Computed values

r2SCAN+U predicts that ordered Na0.5Li0.5MnF3 [R3] has an electron DOS mass mde of 0.39 m_e, an effective DOS Nc (T = 300 K) of 6.1e+18 cm^-3, a separation between the lowest conduction band and the next one of the same spin of 1.60 eV, a ΔE from CBM to opposite-spin CBM of 0.05 eV, a mdh* of 25 m_e and an effective density of states for holes at room temperature of 3.2e+21 cm^-3.
r2SCAN+rVV10 gives CsPuSnSe3 [P21/m] an electron DOS mass mde of 3.2 m_e, an effective DOS Nc (T = 300 K) of 1.5e+20 cm^-3, a separation between the lowest conduction band and the next one of the same spin of 0.00 eV, a ΔE from CBM to opposite-spin CBM of 0.11 eV, a mh of 1.2 m_e and a mdh* of 1.9 m_e.
r2SCAN+rVV10 predicts that TlMgInCl6 [P-31c] has an electron DOS mass mde of 0.88 m_e, an effective DOS Nc (T = 300 K) of 2.1e+19 cm^-3, an energy of the next conduction band above the lowest one of 0.21 eV, a mh of 0.91 m_e, a mdh* of 1.5 m_e and an effective density of states for holes at room temperature of 4.7e+19 cm^-3.
r2SCAN+U predicts that YMn2O5 [Pbam] has an electron DOS mass mde of 4.9 m_e, an effective DOS Nc (T = 300 K) of 2.8e+20 cm^-3, a separation between the lowest conduction band and the next one of the same spin of 0.00 eV, a mh of 6.4 m_e, a mdh* of 6.8 m_e and an effective density of states for holes at room temperature of 4.4e+20 cm^-3.
r²SCAN gives Rb2K5Au3O2 [I4/mmm] an electron DOS mass mde of 1.7 m_e, an effective DOS Nc (T = 300 K) of 5.8e+19 cm^-3, an energy of the next conduction band above the lowest one of 0.21 eV, a mh of 2.3 m_e, a mdh* of 7.8 m_e and an effective density of states for holes at room temperature of 5.5e+20 cm^-3.
r2SCAN+U predicts that Ca5Co3Si4O16 [P-1] has an electron DOS mass mde of 7.1 m_e, an effective DOS Nc (T = 300 K) of 4.7e+20 cm^-3, a separation between the lowest conduction band and the next one of the same spin of 0.02 eV, a ΔE from CBM to opposite-spin CBM of 0.44 eV, a mh of 3.6 m_e and a mdh* of 2.8 m_e.
r²SCAN predicts that LaPtSbO6 [P312] has an electron DOS mass mde of 6.9 m_e, an effective DOS Nc (T = 300 K) of 4.5e+20 cm^-3, an energy of the next conduction band above the lowest one of 0.21 eV, a mh of 3.4 m_e, a mdh* of 9.5 m_e and an effective density of states for holes at room temperature of 7.3e+20 cm^-3.
r²SCAN gives CuPt-ordered GaAlAs2 [R3m] an electron DOS mass mde of 0.097 m_e, an effective DOS Nc (T = 300 K) of 7.6e+17 cm^-3, an energy of the next conduction band above the lowest one of 1.07 eV, a mh of 0.44 m_e, a mdh* of 1.3 m_e and an effective density of states for holes at room temperature of 3.9e+19 cm^-3.
r²SCAN gives Rh2S3 [R-3c] an electron DOS mass mde of 3.7 m_e, an effective DOS Nc (T = 300 K) of 1.8e+20 cm^-3, an energy of the next conduction band above the lowest one of 0.17 eV, a mh of 1.0 m_e, a mdh* of 1.4 m_e and an effective density of states for holes at room temperature of 3.9e+19 cm^-3.
r2SCAN+rVV10 predicts that Ba2BiInSe5 [Cmc21] has an electron DOS mass mde of 0.27 m_e, an effective DOS Nc (T = 300 K) of 3.4e+18 cm^-3, an energy of the next conduction band above the lowest one of 0.44 eV, a mh of 0.84 m_e, a mdh* of 1.5 m_e and an effective density of states for holes at room temperature of 4.5e+19 cm^-3.
r²SCAN predicts that PaON [Pnma] has an electron DOS mass mde of 5.9 m_e, an effective DOS Nc (T = 300 K) of 3.6e+20 cm^-3, an energy of the next conduction band above the lowest one of 0.00 eV, a mh of 1.4 m_e, a mdh* of 2.7 m_e and an effective density of states for holes at room temperature of 1.1e+20 cm^-3.
r2SCAN+rVV10 gives Ge3TeSe2 [P21/m] an electron DOS mass mde of 0.49 m_e, an effective DOS Nc (T = 300 K) of 8.6e+18 cm^-3, an energy of the next conduction band above the lowest one of 0.31 eV, a mh of 0.67 m_e, a mdh* of 1.0 m_e and an effective density of states for holes at room temperature of 2.5e+19 cm^-3.
r2SCAN+U gives Ba2CuMgV2F14 [C2/c] an electron DOS mass mde of 24 m_e, an effective DOS Nc (T = 300 K) of 2.9e+21 cm^-3, a separation between the lowest conduction band and the next one of the same spin of 0.00 eV, a ΔE from CBM to opposite-spin CBM of 2.05 eV, a mdh* of 17 m_e and an effective density of states for holes at room temperature of 1.8e+21 cm^-3.
r²SCAN predicts that SrCaHfSnO6 [F-43m] has an electron DOS mass mde of 0.37 m_e, an effective DOS Nc (T = 300 K) of 5.6e+18 cm^-3, an energy of the next conduction band above the lowest one of 0.51 eV, a mh of 2.0 m_e, a mdh* of 5.7 m_e and an effective density of states for holes at room temperature of 3.4e+20 cm^-3.
r²SCAN predicts that ordered NaSn0.5Ge0.5O2 [Pmn21] has an electron DOS mass mde of 1.2 m_e, an effective DOS Nc (T = 300 K) of 3.2e+19 cm^-3, an energy of the next conduction band above the lowest one of 0.00 eV, a mh of 0.98 m_e, a mdh* of 5.2 m_e and an effective density of states for holes at room temperature of 3e+20 cm^-3.
r²SCAN gives Sr2Cu(OH)6 [P21/c] an electron DOS mass mde of 21 m_e, an effective DOS Nc (T = 300 K) of 2.3e+21 cm^-3, a separation between the lowest conduction band and the next one of the same spin of 2.00 eV, a mh of 18 m_e, a mdh* of 14 m_e and an effective density of states for holes at room temperature of 1.3e+21 cm^-3.
r²SCAN gives wurtz-stannite Cu2ZnSiS4 an electron DOS mass mde of 0.27 m_e, an effective DOS Nc (T = 300 K) of 3.6e+18 cm^-3, an energy of the next conduction band above the lowest one of 0.35 eV, a mh of 1.1 m_e, a mdh* of 1.4 m_e and an effective density of states for holes at room temperature of 4.1e+19 cm^-3.
r2SCAN+rVV10 predicts that Rb3MgCl5 [I4/mcm] has an electron DOS mass mde of 0.41 m_e, an effective DOS Nc (T = 300 K) of 6.7e+18 cm^-3, an energy of the next conduction band above the lowest one of 1.76 eV, a mh of 6.2 m_e, a mdh* of 8.1 m_e and an effective density of states for holes at room temperature of 5.8e+20 cm^-3.
r2SCAN+rVV10 gives ZnGaAlTe3Se [P1] an electron DOS mass mde of 0.42 m_e, an effective DOS Nc (T = 300 K) of 6.8e+18 cm^-3, an energy of the next conduction band above the lowest one of 0.59 eV, a mh of 0.56 m_e, a mdh* of 1.4 m_e and an effective density of states for holes at room temperature of 4.2e+19 cm^-3.
r2SCAN+U+rVV10 predicts that MgMnCl4 [R-3m] has an electron DOS mass mde of 4.0 m_e, an effective DOS Nc (T = 300 K) of 2e+20 cm^-3, a separation between the lowest conduction band and the next one of the same spin of 0.97 eV, a ΔE from CBM to opposite-spin CBM of 0.92 eV, a mh of 2.8 m_e and a mdh* of 3.6 m_e.
r²SCAN predicts that BeInAlS4 [I-4] has an electron DOS mass mde of 0.31 m_e, an effective DOS Nc (T = 300 K) of 4.3e+18 cm^-3, an energy of the next conduction band above the lowest one of 0.76 eV, a mh of 3.0 m_e, a mdh* of 9.2 m_e and an effective density of states for holes at room temperature of 7e+20 cm^-3.
r²SCAN predicts that K2CuFe(CN)6 [C2/m] has an electron DOS mass mde of 9.4 m_e, an effective DOS Nc (T = 300 K) of 7.3e+20 cm^-3, a separation between the lowest conduction band and the next one of the same spin of 3.40 eV, a ΔE from CBM to opposite-spin CBM of 3.36 eV, a mh of 4.4 m_e and a mdh* of 4.5 m_e.
r2SCAN+rVV10 predicts that MnTl2SnPo4 [I-42m] has an electron DOS mass mde of 0.44 m_e, an effective DOS Nc (T = 300 K) of 7.2e+18 cm^-3, a separation between the lowest conduction band and the next one of the same spin of 0.15 eV, a mh of 0.50 m_e, a mdh* of 0.60 m_e and an effective density of states for holes at room temperature of 1.2e+19 cm^-3.
r2SCAN+rVV10 predicts that C10H18CdO9 [C2/c] has an electron DOS mass mde of 2.6 m_e, an effective DOS Nc (T = 300 K) of 1e+20 cm^-3, an energy of the next conduction band above the lowest one of 0.00 eV, a mh of 8.8 m_e, a mdh* of 8.5 m_e and an effective density of states for holes at room temperature of 6.3e+20 cm^-3.